Relaxed structures from a DFT study of these cases:
- C on O's site with added H near the interface of amorphous HfO2 on amorphous InGaZnO4
- C on O's site near the interface of amorphous HfO2 on amorphous InGaZnO4

They can include metastable forms and reference structures, such as a clean host or a free molecule. Learned potentials proposed many of the starting structures, and made any amorphous part.

A periodic cell (CGa20HHf40In20O159Zn20, charge +2, net moment 1 μB), relaxed in r2SCAN:
261
Lattice="11 0 0 0 11 0 0 0 26.3517" pbc="T T T"
O 7.83 1.141 0.1
O 5.963 8.418 0.087
In 1.733 9.302 0.104
O 0.015 0.9 0.3
O 4.985 0.061 0.38
O 4.419 5.619 0.392
O 3.361 8.116 0.583
Ga 0.791 4.398 0.675
Zn 4.954 1.986 0.832
In 9.45 2.272 0.975
O 10.359 5.752 0.994
O 0.122 8.257 1.188
O 7.479 9.879 1.499
Zn 6.853 7.526 1.568
O 7.087 5.418 1.714
In 4.497 9.55 1.701
In 9.467 9.533 1.841
In 1.488 1.131 1.882
O 1.818 5.444 1.864
O 3.317 2.156 1.995
O 2.175 10.169 2.02
Zn 7.182 0.705 2.057
O 0.617 3.065 2.084
In 3.658 6.502 2.163
Ga 8.855 5.568 2.34
Ga 0.599 6.81 2.37
O 8.654 7.531 2.365
O 6.032 2.219 2.491
O 9.053 3.696 2.681
O 9.149 0.906 2.799
Zn 2.767 3.812 2.825
O 5.289 7.727 2.773
Zn 6.18 4.115 2.91
O 1.943 7.702 3.215
O 4.436 4.765 3.433
Zn 4.351 1.518 3.523
O 10.414 6.012 3.626
Ga 1.505 9.456 3.638
C 4.9 10.543 3.641
O 6.242 10.751 3.698
O 10.473 9.357 3.782
In 0.014 3.981 3.877
O 1.217 0.621 4.01
Zn 8.313 2.404 4.068
O 7.733 5.923 4.458
H 4.516 10.01 4.519
O 1.925 4.061 4.575
In 9.181 7.575 4.557
In 10.248 0.383 4.671
In 5.813 7.128 4.71
O 6.821 3.24 4.979
O 3.726 6.78 4.981
O 10.148 2.679 5.228
O 7.375 8.518 5.16
O 3.784 1.974 5.346
O 2.334 9.543 5.303
Ga 7.074 10.262 5.259
O 8.304 0.634 5.465
In 3.645 4.735 5.533
Ga 7.314 4.784 5.864
In 2.147 0.661 6.024
Zn 5.489 2.136 6.111
Ga 3.073 8.037 6.098
O 5.703 5.578 6.285
O 5.997 0.107 6.47
O 9.957 7.541 6.491
O 0.103 10.694 6.494
O 4.812 8.476 6.751
Zn 0.411 8.784 6.925
Ga 10.662 3.102 6.985
Ga 7.803 1.047 7.281
O 0.103 4.826 7.407
O 8.379 4.892 7.37
O 1.86 7.499 7.351
O 1.05 1.947 7.542
O 3.295 4.536 7.57
Ga 9.763 6.13 7.626
Ga 4.888 10.112 7.584
O 6.515 2.332 7.722
Zn 5.622 6.931 7.713
O 3.162 10.752 7.703
O 9.265 2.204 7.855
Zn 1.775 5.669 8.079
O 8.525 10.583 8.121
In 10.485 0.41 8.454
O 7.25 7.263 8.698
O 0.608 9.539 8.873
In 7.815 3.545 8.98
Zn 2.034 2.307 9.144
O 5.789 10.446 9.125
Ga 4.202 4.559 9.264
O 4.55 6.456 9.251
O 10.282 6.718 9.345
In 7.597 9.182 9.316
Ga 2.391 10.025 9.267
Zn 5.512 1.44 9.496
O 3.946 2.702 9.538
O 6.108 4.481 10.043
O 3.675 8.93 9.961
O 2.411 5.44 10.082
Ga 10.913 8.367 10.15
O 2.143 0.504 10.265
O 7.222 1.964 10.27
O 10.147 0.921 10.412
Ga 3.181 7.172 10.54
O 9.089 3.998 10.58
In 6.34 6.6 10.574
O 9.283 9.044 10.654
Ga 9.646 5.733 10.8
O 1.345 2.802 10.912
O 1.435 7.934 11.096
O 6.486 8.767 11.112
Ga 4.944 9.884 11.1
O 5.05 0.722 11.341
In 8.373 0.668 11.373
Zn 0.676 0.593 11.597
In 3.364 1.875 11.579
Ga 1.696 4.453 11.614
O 8.185 6.445 11.635
Zn 6.732 3.308 11.733
O 0.021 5.274 11.916
O 4.544 6.76 11.882
O 3.467 3.95 12.138
In 9.88 3.25 12.456
In 8.572 8.446 12.596
O 0.262 9.932 12.567
O 4.212 9.431 12.751
O 7.925 2.177 12.886
Ga 4.449 5.242 12.893
Ga 1.058 8.321 12.987
O 8.062 10.51 13.022
O 6.17 4.531 13.147
O 10.735 1.534 13.182
O 2.576 0.992 13.287
O 10.385 7.487 13.383
O 2.01 6.673 13.454
Zn 5.489 8.248 13.45
O 1.113 3.887 13.577
Zn 7.743 5.792 13.724
O 7.184 7.618 13.854
O 9.365 4.61 13.984
Zn 10.237 10.701 13.954
Hf 0.212 5.72 14.138
Zn 3.261 10.316 14.131
Hf 1.387 2.1 14.459
Hf 7.394 0.967 14.612
O 4.243 5.503 14.722
O 1.84 8.845 14.734
O 5.621 2.244 15.034
Hf 2.981 7.116 15.267
O 4.686 8.216 15.288
Hf 5.658 4.22 15.38
O 8.929 10.869 15.396
O 0.623 0.298 15.514
O 8.393 2.352 15.719
O 7.318 5.209 15.698
O 6.057 10.827 15.704
O 2.841 2.602 15.82
O 1.626 5.639 15.832
O 0.053 2.773 15.927
O 10.174 6.012 15.916
O 3.311 10.725 16.035
Hf 9.168 4.259 16.191
Hf 4.483 1.254 16.491
Hf 9.957 1.142 16.579
Hf 5.822 9.032 16.734
Hf 1.282 9.725 16.691
O 7.505 8.058 16.9
O 2.386 7.847 17.125
O 10.786 8.256 17.127
O 5.338 4.248 17.309
Hf 0.576 6.402 17.442
Hf 1.727 3.334 17.459
O 10.856 4.326 17.639
O 10.431 10.595 17.845
O 5.066 7.387 17.867
O 5.809 1.453 18.012
O 8.284 4.598 17.964
Hf 6.724 6.087 18.105
Hf 9.015 8.754 18.117
O 3.42 2.251 18.236
O 9.295 1.984 18.307
O 2.211 10.259 18.336
O 2.09 5.107 18.541
O 5.07 9.903 18.494
O 7.926 10.398 18.573
O 0.981 1.976 18.672
Hf 3.526 8.477 18.95
Hf 5.163 3.201 19.111
O 8.087 7.165 19.16
Hf 9.796 3.795 19.297
O 10.567 6.081 19.317
Hf 9.614 0.437 19.646
O 1.641 7.721 19.637
Hf 6.262 0.248 19.703
Hf 2.489 0.836 19.667
O 5.804 5.267 19.662
O 9.953 8.834 19.98
O 6.784 2.474 20.133
O 4.492 1.264 20.344
Hf 1.371 5.718 20.356
O 0.432 0.132 20.639
O 8.612 4.79 20.554
O 4.229 7.581 20.613
O 2.915 9.88 20.588
O 4.082 3.817 20.736
O 0.396 4.006 20.746
O 9.613 2.224 20.779
O 8.055 0.161 20.933
Hf 9.232 6.726 20.874
Hf 0.803 9.065 20.963
O 2.186 1.941 21.424
O 5.91 9.908 21.414
Hf 4.669 5.699 21.536
Hf 7.518 3.492 21.686
O 0.148 6.997 21.734
O 7.835 7.838 21.825
Hf 0.302 2.261 21.902
O 2.533 5.921 21.966
O 6.51 5.175 22.241
Hf 4.118 9.167 22.191
Hf 4.075 2.338 22.256
Hf 7.751 9.773 22.378
O 2.018 8.659 22.599
O 9.966 9.471 22.586
O 3.97 0.207 22.756
O 6.119 2.412 22.85
O 8.96 5.69 22.875
O 5.051 7.344 23.025
O 4.134 4.274 23.154
O 8.679 2.891 23.256
Hf 1.481 6.912 23.42
O 0.398 3.416 23.543
Hf 7.23 6.707 23.514
O 0.337 0.867 23.611
O 8.452 0.099 24.051
O 7.16 8.755 24.112
O 3.195 2.15 24.273
Hf 9.653 4.423 24.317
Hf 10.295 10.294 24.274
O 3.95 9.215 24.433
O 6.075 0.34 24.557
Hf 7.242 2.045 24.57
Hf 4.046 0.206 24.738
O 0.077 5.993 24.675
O 2.926 6.289 24.676
O 5.882 5.829 24.823
O 0.528 8.568 24.856
Hf 1.2 2.049 25.064
Hf 3.92 4.328 25.111
Hf 4.573 7.38 25.232
O 8.455 6.446 25.264
O 8.157 3.687 25.585
O 2.222 0.23 25.727
O 5.512 3.062 25.684
Hf 7.169 10.043 25.755
O 10.658 3.358 25.93
Hf 10.104 7.285 25.882
O 9.23 9.292 25.921
O 2.189 3.683 26.012
Zn 6.707 4.833 26.261

A periodic cell (CGa20HHf40In20O159Zn20, charge +1), relaxed in r2SCAN:
261
Lattice="11 0 0 0 11 0 0 0 26.3517" pbc="T T T"
O 7.79 1.068 0.136
O 6.037 8.374 0.112
In 1.776 9.272 0.264
O 4.562 5.393 0.362
O 3.424 8.04 0.445
O 5.128 10.997 0.5
Ga 0.85 4.34 0.695
Zn 5.131 1.956 0.912
In 9.455 2.236 0.87
O 10.413 5.642 0.944
O 0.276 7.995 1.201
Zn 7.018 7.595 1.627
O 7.63 9.783 1.579
O 7.181 5.439 1.722
In 1.689 1.135 1.75
In 4.622 9.468 1.822
In 9.691 9.59 1.833
O 0.681 10.383 1.802
O 1.902 5.288 1.942
O 0.6 2.89 1.987
In 3.864 6.344 2.006
Zn 7.175 0.581 2.09
O 3.506 2.039 2.156
Ga 8.988 5.584 2.255
Ga 0.793 6.73 2.432
O 8.817 7.507 2.355
O 6.25 2.305 2.557
O 9.152 0.989 2.712
O 9.14 3.75 2.701
O 5.413 7.621 2.76
O 2.414 7.603 2.906
Zn 2.904 3.702 2.952
Zn 6.262 4.245 2.986
C 2.862 8.957 3.132
O 5.659 10.777 3.437
O 4.483 4.795 3.503
Zn 4.663 1.445 3.658
O 10.576 6.04 3.666
In 0.047 3.931 3.812
Ga 1.285 9.816 3.799
Zn 8.136 2.477 3.905
O 10.377 9.397 3.944
H 3.516 8.927 4.01
O 1.242 0.694 4.108
O 7.704 6.022 4.538
In 9.118 7.651 4.549
O 1.937 3.988 4.606
In 10.118 0.538 4.654
In 5.727 7.206 4.772
Ga 6.729 10.397 4.871
O 6.775 3.338 5.035
O 7.254 8.682 4.983
O 3.604 6.828 5.125
O 8.081 0.706 5.243
O 10.15 2.713 5.219
O 3.777 1.9 5.338
In 3.6 4.8 5.591
O 1.875 9.431 5.678
Ga 7.288 4.871 5.911
In 2.039 0.744 6.13
Zn 5.395 2.256 6.187
O 5.651 5.642 6.321
Ga 2.934 8.028 6.304
O 5.926 0.147 6.37
O 9.909 7.6 6.496
O 10.9 10.91 6.506
O 4.72 8.534 6.766
Zn 0.331 8.902 6.874
Ga 10.617 3.128 6.973
Ga 7.701 1.008 7.112
O 0.072 4.841 7.424
O 8.352 4.947 7.412
Ga 4.856 10.193 7.534
O 1.017 2.03 7.615
O 3.272 4.49 7.616
Ga 9.762 6.172 7.613
O 1.806 7.469 7.62
O 6.468 2.311 7.738
Zn 5.555 7.005 7.733
O 3.141 10.849 7.739
O 9.175 2.227 7.773
O 8.446 10.641 8.088
Zn 1.737 5.617 8.17
In 10.369 0.486 8.478
O 7.198 7.313 8.688
O 0.559 9.632 8.846
In 7.802 3.526 8.953
O 5.751 10.472 9.086
Zn 2.021 2.334 9.201
Ga 4.204 4.564 9.295
O 4.509 6.473 9.257
O 10.246 6.741 9.348
In 7.556 9.229 9.283
Ga 2.356 10.055 9.267
Zn 5.497 1.44 9.496
O 3.938 2.707 9.588
O 6.097 4.513 10.027
O 3.641 8.956 9.969
O 2.414 5.418 10.144
Ga 10.891 8.398 10.087
O 2.141 0.515 10.308
O 7.183 2.002 10.294
O 10.088 1.004 10.444
Ga 3.148 7.187 10.52
O 9.042 4.017 10.586
In 6.328 6.63 10.562
O 9.264 9.096 10.619
Ga 9.634 5.743 10.799
O 1.33 2.803 10.973
O 1.397 7.959 11.063
O 6.472 8.801 11.1
Ga 4.91 9.882 11.105
O 5.064 0.706 11.354
In 8.305 0.678 11.381
Zn 0.646 0.636 11.59
In 3.386 1.868 11.607
O 8.178 6.478 11.626
Zn 6.758 3.36 11.728
Ga 1.709 4.45 11.675
O 0.003 5.263 11.917
O 4.538 6.777 11.871
O 3.491 3.937 12.181
In 9.88 3.253 12.437
In 8.574 8.475 12.568
O 0.26 9.964 12.561
O 4.194 9.423 12.763
O 7.932 2.196 12.899
Ga 4.465 5.263 12.886
Ga 1.054 8.347 12.961
O 8.049 10.524 13.035
O 6.191 4.565 13.147
O 10.759 1.569 13.21
O 2.614 1.014 13.329
O 2.007 6.705 13.431
O 10.382 7.512 13.367
Zn 5.501 8.269 13.458
O 1.147 3.931 13.597
Zn 7.761 5.822 13.726
O 7.2 7.649 13.85
O 9.376 4.621 13.983
Zn 10.268 10.727 13.967
Hf 0.209 5.75 14.13
Zn 3.274 10.328 14.151
Hf 1.413 2.134 14.468
Hf 7.417 0.985 14.623
O 4.257 5.535 14.717
O 1.838 8.867 14.732
O 5.65 2.268 15.041
Hf 2.986 7.146 15.253
O 4.699 8.239 15.297
Hf 5.671 4.247 15.38
O 8.961 10.889 15.396
O 0.659 0.323 15.523
O 8.422 2.367 15.73
O 7.336 5.228 15.696
O 6.084 10.842 15.711
O 2.871 2.631 15.833
O 1.638 5.674 15.814
O 0.079 2.797 15.932
O 10.187 6.032 15.915
O 3.344 10.743 16.052
Hf 9.192 4.274 16.188
Hf 4.52 1.273 16.5
Hf 9.993 1.161 16.582
Hf 5.842 9.045 16.747
Hf 1.303 9.741 16.702
O 7.527 8.071 16.915
O 2.404 7.858 17.124
O 10.808 8.269 17.129
O 5.369 4.259 17.309
Hf 0.603 6.418 17.436
Hf 1.765 3.352 17.471
O 10.889 4.347 17.64
O 10.47 10.607 17.839
O 5.092 7.397 17.867
O 5.85 1.454 18.017
O 8.313 4.614 17.96
Hf 6.761 6.111 18.104
Hf 9.048 8.76 18.135
O 3.467 2.266 18.245
O 9.333 1.994 18.314
O 2.252 10.258 18.339
O 2.124 5.143 18.533
O 5.109 9.905 18.512
O 7.968 10.41 18.58
O 1.024 1.976 18.653
Hf 3.55 8.486 18.968
Hf 5.226 3.205 19.111
O 8.125 7.176 19.171
Hf 9.828 3.806 19.297
O 10.601 6.11 19.317
Hf 9.653 0.441 19.647
Hf 6.311 0.242 19.733
Hf 2.547 0.837 19.655
O 5.849 5.286 19.659
O 1.669 7.758 19.669
O 9.992 8.872 19.989
O 6.838 2.476 20.143
O 4.549 1.248 20.35
Hf 1.408 5.751 20.355
O 8.643 4.79 20.547
O 0.486 0.163 20.612
O 4.27 7.582 20.611
O 2.966 9.904 20.605
O 4.158 3.813 20.731
O 0.447 4.017 20.701
O 9.647 2.235 20.79
O 8.11 0.168 20.944
Hf 9.282 6.72 20.886
Hf 0.821 9.102 21.025
O 2.265 1.978 21.367
O 5.982 9.921 21.437
Hf 4.722 5.695 21.526
Hf 7.567 3.492 21.709
Hf 0.375 2.24 21.845
O 0.197 7.009 21.752
O 7.908 7.849 21.833
O 2.582 5.903 21.964
O 6.56 5.178 22.243
Hf 4.19 9.201 22.198
Hf 4.135 2.307 22.256
Hf 7.892 9.784 22.412
O 2.088 8.653 22.612
O 10.042 9.546 22.611
O 4.006 0.216 22.81
O 9.018 5.685 22.847
O 6.174 2.366 22.851
O 5.1 7.359 23.016
O 4.2 4.242 23.136
O 8.679 2.938 23.319
O 0.573 0.804 23.438
Hf 1.569 6.909 23.427
O 0.388 3.405 23.496
Hf 7.312 6.711 23.516
O 8.492 0.113 24.074
O 7.247 8.74 24.135
O 3.232 2.129 24.262
Hf 9.644 4.471 24.377
O 4.024 9.242 24.429
Hf 10.388 10.413 24.388
O 6.093 0.285 24.599
Hf 7.267 1.996 24.595
O 0.152 6.009 24.645
O 3.018 6.225 24.668
Hf 4.099 0.214 24.816
O 5.986 5.853 24.82
Hf 1.141 2.095 24.942
O 0.61 8.637 24.921
Hf 3.945 4.229 25.082
O 8.575 6.334 25.244
Hf 4.638 7.393 25.173
O 5.537 2.953 25.665
O 8.187 3.611 25.692
Hf 7.226 9.997 25.812
O 10.768 0.878 25.937
O 10.706 3.395 25.899
Hf 10.208 7.282 25.891
O 2.232 3.61 26.026
O 9.297 9.242 25.954
O 2.373 0.326 26.091
Zn 6.728 4.83 26.288

A periodic cell (CGa20HHf40In20O159Zn20, charge +2, net moment 1 μB), relaxed in r2SCAN:
261
Lattice="11 0 0 0 11 0 0 0 26.3517" pbc="T T T"
O 7.872 1.046 0.06
O 6.068 8.29 0.104
In 1.851 9.239 0.142
O 5.114 10.972 0.368
Ga 0.806 4.352 0.643
O 4.373 5.288 0.632
O 3.466 8.051 0.713
In 9.544 2.188 0.864
O 10.373 5.678 0.94
Zn 5.214 1.827 1.026
O 0.155 8.164 1.176
Zn 6.916 7.246 1.532
In 1.653 1.088 1.683
Zn 3.468 3.964 1.685
In 4.933 9.36 1.696
O 7.322 9.886 1.691
O 7.16 5.272 1.756
O 0.575 2.851 1.882
O 1.8 5.322 1.908
In 9.454 9.478 1.875
Zn 7.466 0.735 2.071
O 3.47 2.101 2.1
O 1.892 10.123 2.056
Ga 8.942 5.446 2.306
Ga 0.551 6.706 2.321
O 8.713 7.45 2.289
O 6.506 2.289 2.395
O 9.506 0.596 2.495
In 3.596 6.53 2.479
O 9.18 3.572 2.656
O 5.412 7.56 2.789
Zn 6.184 4.072 3.065
O 1.863 7.56 3.264
C 4.561 10.708 3.39
O 4.381 4.622 3.46
H 3.595 0.19 3.581
O 10.405 5.897 3.6
Ga 1.446 9.296 3.634
In 0.184 3.861 3.739
O 10.52 9.297 3.848
O 5.505 0.22 4.021
Zn 2.944 2.452 3.977
O 1.363 0.986 4.061
Zn 8.324 2.584 4.149
In 9.213 7.558 4.538
In 10.357 0.445 4.556
O 7.725 6 4.575
O 1.94 3.946 4.738
In 5.885 7.231 4.803
O 7.402 8.72 4.789
O 3.753 6.809 4.869
O 6.762 3.336 5.015
Ga 7.015 10.43 4.955
O 2.472 9.587 5.143
O 8.288 0.753 5.197
O 10.171 2.713 5.175
In 3.661 4.797 5.572
O 3.696 1.927 5.653
Ga 7.279 4.843 5.952
Ga 3.086 8.07 6.024
In 2.118 0.58 6.133
Zn 5.486 2.119 6.061
O 5.659 5.637 6.323
O 6.14 0.058 6.443
O 0.12 10.666 6.423
O 9.895 7.535 6.512
O 4.869 8.454 6.643
Ga 10.684 3.107 6.941
Zn 0.35 8.76 6.942
Ga 7.814 1.004 7.175
O 1.861 7.503 7.244
O 0.097 4.821 7.446
O 8.358 4.893 7.431
Ga 4.963 10.09 7.516
O 1.007 1.914 7.601
O 3.3 4.597 7.604
Ga 9.752 6.117 7.649
O 6.528 2.283 7.697
O 3.196 10.591 7.691
O 9.257 2.184 7.768
Zn 5.588 6.953 7.771
O 8.578 10.558 8.027
Zn 1.764 5.69 8.091
In 10.487 0.422 8.443
O 7.251 7.277 8.694
O 0.62 9.528 8.862
In 7.827 3.483 8.971
O 5.818 10.415 9.079
Zn 2.042 2.31 9.156
Ga 4.212 4.553 9.291
O 4.555 6.459 9.302
In 7.63 9.198 9.286
Ga 2.419 9.982 9.288
Zn 5.521 1.411 9.45
O 10.298 6.719 9.361
O 3.953 2.687 9.531
O 3.696 8.904 10.018
O 6.118 4.472 10.053
O 2.414 5.437 10.117
Ga 10.921 8.372 10.158
O 2.157 0.483 10.253
O 7.21 1.944 10.279
O 10.124 0.931 10.412
O 9.09 3.979 10.58
In 6.368 6.597 10.582
Ga 3.193 7.155 10.596
O 9.295 9.064 10.658
Ga 9.668 5.71 10.801
O 1.367 2.769 10.943
O 1.44 7.939 11.11
O 6.527 8.77 11.113
Ga 4.968 9.852 11.127
O 5.069 0.687 11.305
In 8.349 0.633 11.373
Zn 0.672 0.61 11.573
In 3.393 1.844 11.57
Ga 1.721 4.424 11.639
O 8.212 6.432 11.643
Zn 6.735 3.298 11.726
O 0.031 5.236 11.929
O 4.577 6.755 11.923
O 3.516 3.928 12.119
In 9.867 3.224 12.445
In 8.58 8.438 12.593
O 0.303 9.953 12.578
O 4.255 9.425 12.794
O 7.932 2.156 12.892
Ga 4.478 5.218 12.902
Ga 1.073 8.33 12.999
O 8.095 10.5 13.052
O 10.777 1.55 13.202
O 6.198 4.51 13.168
O 2.642 1 13.316
O 10.406 7.485 13.38
O 2.03 6.684 13.466
Zn 5.513 8.22 13.484
O 1.195 3.906 13.591
Zn 7.773 5.776 13.716
O 7.214 7.601 13.87
O 9.398 4.59 13.991
Zn 10.263 10.712 13.954
Hf 0.236 5.713 14.13
Zn 3.287 10.314 14.154
Hf 1.431 2.111 14.456
Hf 7.431 0.957 14.63
O 4.26 5.49 14.733
O 1.859 8.842 14.762
O 5.661 2.239 15.062
Hf 2.998 7.105 15.282
O 4.712 8.193 15.326
Hf 5.686 4.217 15.387
O 8.974 10.872 15.412
O 0.672 0.301 15.533
O 8.441 2.351 15.722
O 7.348 5.201 15.694
O 6.095 10.817 15.731
O 2.882 2.599 15.84
O 1.65 5.629 15.844
O 0.105 2.785 15.935
O 10.2 6.011 15.913
O 3.357 10.708 16.065
Hf 9.191 4.26 16.189
Hf 4.518 1.248 16.505
Hf 10.01 1.149 16.583
Hf 1.303 9.716 16.705
Hf 5.832 9.032 16.764
O 7.511 8.04 16.941
O 10.797 8.253 17.147
O 2.395 7.832 17.152
O 5.385 4.271 17.329
Hf 0.589 6.397 17.439
Hf 1.756 3.338 17.461
O 10.877 4.329 17.653
O 5.075 7.388 17.91
O 10.453 10.591 17.857
O 5.839 1.446 18.034
O 8.305 4.616 17.971
Hf 6.742 6.101 18.122
Hf 9.035 8.745 18.147
O 9.32 1.989 18.302
O 3.457 2.259 18.255
O 2.247 10.236 18.353
O 5.09 9.897 18.534
O 1.017 1.952 18.645
O 2.107 5.126 18.555
O 7.947 10.39 18.591
Hf 3.531 8.475 18.985
Hf 5.207 3.2 19.108
O 8.098 7.174 19.203
Hf 9.799 3.804 19.296
O 10.582 6.105 19.332
Hf 9.628 0.44 19.64
Hf 6.289 0.227 19.735
Hf 2.523 0.828 19.651
O 5.841 5.275 19.696
O 1.658 7.749 19.707
O 9.963 8.841 20.023
O 6.816 2.486 20.152
O 4.53 1.247 20.366
Hf 1.379 5.737 20.36
O 0.456 0.148 20.627
O 8.629 4.801 20.57
O 2.941 9.893 20.63
O 4.123 3.817 20.732
O 0.421 4.005 20.711
O 4.259 7.588 20.661
O 9.632 2.225 20.765
O 8.084 0.157 20.949
Hf 9.245 6.733 20.905
Hf 0.794 9.093 21.042
O 2.235 1.956 21.383
Hf 4.687 5.688 21.527
O 5.95 9.906 21.454
Hf 7.524 3.522 21.699
Hf 0.34 2.242 21.841
O 0.161 6.991 21.781
O 7.859 7.827 21.892
O 2.55 5.9 21.987
Hf 4.108 2.312 22.234
Hf 4.152 9.192 22.212
O 6.506 5.198 22.295
Hf 7.854 9.778 22.414
O 2.06 8.639 22.643
O 10.026 9.519 22.653
O 3.977 0.195 22.812
O 6.143 2.405 22.861
O 8.943 5.689 22.887
O 4.165 4.268 23.132
O 5.052 7.368 23.117
O 8.699 2.9 23.242
Hf 1.519 6.891 23.427
O 0.505 0.822 23.478
O 0.407 3.418 23.485
Hf 7.222 6.715 23.575
O 8.493 0.133 24.048
O 7.194 8.772 24.146
O 3.238 2.167 24.25
Hf 9.646 4.439 24.311
Hf 10.356 10.413 24.402
O 6.102 0.29 24.518
Hf 7.295 1.985 24.542
O 3.911 9.24 24.563
O 0.08 6.025 24.659
Hf 4.093 0.254 24.804
O 2.949 6.248 24.765
Hf 1.179 2.075 24.946
O 5.823 5.777 24.946
O 0.551 8.639 24.922
Hf 4.001 4.237 25.071
Hf 4.546 7.39 25.244
O 8.459 6.406 25.281
O 8.185 3.621 25.589
O 5.525 2.929 25.721
O 10.706 3.374 25.849
Hf 7.165 10.042 25.794
Hf 10.11 7.307 25.885
O 2.346 0.356 25.982
O 9.191 9.292 26.009
O 10.88 0.81 26.077
O 2.267 3.617 26.062
Zn 6.689 4.662 26.326
